Computed values

Formula & Space group & Functional & Result \\
\hline
CdAgNaSiTe$_4$ & I$\bar{4}$, tetragonal & DFT (PBEsol) & calculated minimum direct band gap 1.049 eV \\
Al$_5$Cu$_4$Rh & P4/mmm, tetragonal & LAK & E$_f$ -0.36 eV/atom \\